First-principles data

At the PBEsol interface line-up with HSE06 oxide band edges level, the high-k/metal gate stack of TiC, 1.9 nm HfO₂ and 0.7 nm interfacial SiO₂ whose cap plane contains 1 Ti, oxygen plane 3 N and contact plane 4 Al shows an effective work function of 4.68 eV.